DFT results

r2SCAN+rVV10 predicts that the Na2PtO2(001) [Immm]/CaCl2(110) [Pnnm] interface has an ideal work of separation of 0.542 J m-2, a shortest nearest-neighbour distance across the interface of 2.30 Å and an interfacial dipole shift of -2.28 eV.

r2SCAN+rVV10 with HSE06 band edges gives the InSe(0001) [P63/mmc]/PbS(100) [Fm-3m] interface, coincidence cell 2 a valence band offset of InSe with respect to PbS of -1.18 eV and a conduction band offset of InSe with respect to PbS of -0.506 eV.

r2SCAN+rVV10 predicts that the PrCd(110) [Pm-3m]/Cu(111) [Fm-3m] interface has an ideal work of separation of 2.56 J m-2, a shortest nearest-neighbour distance across the interface of 2.59 Å and a work function difference (PrCd minus Cu) of -1.38 eV.

r2SCAN+rVV10 predicts that the Rb2Te(111) [Fm-3m]/Ca2Pt3O8(0001) [R-3m] interface has an ideal work of separation of 0.963 J m-2, a shortest nearest-neighbour distance across the interface of 2.86 Å and an interfacial dipole shift of 0.598 eV.

r2SCAN+rVV10 predicts that Pm-3m RuAl(100) on Fddd TiGe2(111) has an ideal work of separation of 5.25 J m-2, a shortest nearest-neighbour distance across the interface of 2.40 Å and a work function difference (RuAl minus TiGe2) of 0.0333 eV.

a dielectric-dependent hybrid + SOC gives the β-Ga2O3/β-AlxIn1−xGaO3 (x = 0.75) heterojunction, (010) orientation, at the in-plane lattice constant of β-Al0.75In0.25GaO3 a conduction band offset of β-Al0.75In0.25GaO3 with respect to β-Ga2O3 of 0.518 eV, a calculated band gap of β-Ga2O3 of 5.05 eV and a calculated band gap of β-Al0.75In0.25GaO3 of 5.55 eV.

r2SCAN+rVV10 predicts that the AlP(110) [F-43m]/GaAs(100) [F-43m] interface, coincidence cell 2 has an ideal work of separation of 0.908 J m-2, a shortest nearest-neighbour distance across the interface of 2.30 Å and an interfacial dipole shift of 0.797 eV.

r²SCAN gives W2Mn3Si [No. 194] a calculated Eg of 0.00 eV.

r2SCAN+rVV10 with HSE06 band edges gives ZnTe(100) [F-43m] with a Cu15Si4(100) [I-43d] overlayer (remark: this method failed a lab check: a barrier's change between two metals on one substrate) an n-type barrier height of 1.16 eV and a p-type barrier height of 0.876 eV.

r2SCAN+rVV10 gives the NaScO2(10-14) [R-3m]/SnO2(100) [P42/mnm] interface, coincidence cell 3 an ideal work of separation of 1.18 J m-2, a shortest nearest-neighbour distance across the interface of 2.05 Å and an interfacial dipole shift of -2.03 eV.

r2SCAN+rVV10 with HSE06 band edges gives the Bi2Se3(0001) [R-3m]/MoTe2(0001) [P63/mmc] interface a valence band offset of Bi2Se3 with respect to MoTe2 of -0.563 eV and a conduction band offset of Bi2Se3 with respect to MoTe2 of -1.55 eV.

r2SCAN+rVV10 with HSE06 band edges gives the BaAu2O4(100) [I41/a]/ZnO(10-10) [P63mc] interface a valence band offset of BaAu2O4 with respect to ZnO of -0.0111 eV and a conduction band offset of BaAu2O4 with respect to ZnO of 0.472 eV.

an optimally tuned hybrid gives calcium squarate [No. 141] a calculated Eg of 7.60 eV.

r2SCAN+rVV10 predicts that the Sn(101) [I41/amd]/Zr(0001) [P63/mmc] interface, coincidence cell 4 has an ideal work of separation of 3.08 J m-2, a shortest nearest-neighbour distance across the interface of 3.06 Å and a work function difference (Sn minus Zr) of 0.00147 eV.

r2SCAN+rVV10 predicts that Pnnm NiSb2(101) on Im-3m W(100), fit 2 has an ideal work of separation of 3.20 J m-2, a shortest nearest-neighbour distance across the interface of 2.60 Å and a work function difference (NiSb2 minus W) of 0.262 eV.

r2SCAN+rVV10 with HSE06 band edges gives a bilayer with SrFI on top of SnS2 (remark: this method failed a lab check: barrier for holes) a valence band offset of SnS2 with respect to SrFI of -0.175 eV.

HSE06 + SOC predicts that the InP/ZnS1−xTex (x = 0.625) heterojunction, (110) orientation, at the in-plane lattice constant of InP has a valence band offset of InP with respect to ZnS0.375Te0.625 of -0.110 eV, a calculated band gap of InP of 1.38 eV and a calculated band gap of ZnS0.375Te0.625 of 1.79 eV.

r2SCAN+rVV10 with HSE06 band edges gives the BaBiO3(10-1) [C2/m]/RbErS2(10-14) [R-3m] interface, coincidence cell 2 (remark: 4f levels left out) a valence band offset of BaBiO3 with respect to RbErS2 of 0.143 eV and a conduction band offset of BaBiO3 with respect to RbErS2 of -2.43 eV.

r2SCAN+rVV10 with HSE06 band edges predicts that the BP(110) [F-43m]/GdScO3(100) [Pnma] interface (remark: 4f levels left out) has a valence band offset of BP with respect to GdScO3 of 3.09 eV and a conduction band offset of BP with respect to GdScO3 of -1.24 eV.

r2SCAN+rVV10 predicts that the ScPt3(100) [Pm-3m]/BP(100) [F-43m] interface, coincidence cell 2 has a shortest nearest-neighbour distance across the interface of 2.17 Å.

r²SCAN gives monoclinic yttrium niobate a density of 5.53 g/cm^3, an energy above the lowest-energy combination of other phases of -113 meV per atom and an E_coh per atom of 7.12 eV per atom. Experiment gives YNbO4 (C2/c) a density of 5.52 g/cm³.

r2SCAN+rVV10 with HSE06 band edges gives the CeO2(110) [Fm-3m]/Ge(110) [Fd-3m] interface, coincidence cell 2 a valence band offset of CeO2 with respect to Ge of -2.75 eV and a conduction band offset of CeO2 with respect to Ge of 0.0561 eV.

r2SCAN+rVV10 gives the In4Sn3O12(001) [P-1]/CuBSe2(101) [I-42d] interface an ideal work of separation of 1.15 J m-2, a shortest nearest-neighbour distance across the interface of 1.36 Å and an interfacial dipole shift of -0.222 eV.

HSE06 + SOC predicts that the ZnO/MgxZn1−xO (x = 0.25) heterojunction, (10−10) orientation, at the in-plane lattice constant of ZnO (remark: this method failed a lab check: barrier for holes) has a valence band offset of ZnO with respect to Mg0.25Zn0.75O of 0.236 eV.